Computed values

formula	space group	method	average electron effective mass [m_0]
Be₄Zn₄S₅Se₃	P3m1	r2SCAN	0.30